Simulation summary

Sr<sub>2</sub>SeF<sub>2</sub> (space group I4/mmm, tetragonal) by MS-PBEl -> hole effective mass (harmonic mean over directions) 0.899 m_0
Sn<sub>2</sub>TiSr<sub>3</sub>O<sub>9</sub> (space group P-3m1, trigonal) by r2SCAN (remark: doubtful) -> hole effective mass (harmonic mean over directions) 1.097 m_0
K2Li2TiSe4 (space group C222) by SCAN+rVV10 -> hole effective mass (harmonic mean over directions) 0.837 m_0
PtYLiSi (space group F-43m, cubic) by rSCAN -> hole effective mass (harmonic mean over directions) 0.251 m_0
CaP<sub>4</sub> (space group P2<sub>1</sub>/c, monoclinic) by HLE16 -> hole effective mass (harmonic mean over directions) 0.676 m_0
ordered Cs<sub>0.5</sub>K<sub>0.5</sub>NaSe (space group P4mm, tetragonal) by MGGAC -> hole effective mass (harmonic mean over directions) 1.401 m_0
Rb2K2Sr3CaP4 (space group Fmm2) by optB88-vdW -> hole effective mass (harmonic mean over directions) 0.868 m_0
ordered Ba<sub>0.5</sub>Sr<sub>0.5</sub>Al<sub>2</sub>O<sub>4</sub> (space group P1, triclinic) by PBEsol (remark: doubtful) -> hole effective mass (harmonic mean over directions) 8.946 m_0
ordered KGa<sub>0.5</sub>In<sub>0.5</sub>O<sub>2</sub> (space group P2/m, monoclinic) by r2SCAN+D3(BJ)-ATM (remark: doubtful) -> hole effective mass (harmonic mean over directions) 1.375 m_0
SrH<sub>2</sub>CdO<sub>2</sub>Cl<sub>2</sub> (space group P3m1, trigonal) by rev-vdW-DF2 (remark: doubtful) -> hole effective mass (harmonic mean over directions) 2.755 m_0
Bi<sub>3</sub>AuO<sub>6</sub> (space group P2/m, monoclinic) by PBEsol (remark: doubtful: two programs disagree under PBEsol) -> hole effective mass (harmonic mean over directions) 1.323 m_0
Ni<sub>2</sub>MnO<sub>6</sub> (space group P-31m, trigonal) by PBEsol -> hole effective mass (harmonic mean over directions) 3.173 m_0, maximum atom-resolved spin moment 2.790 μ_B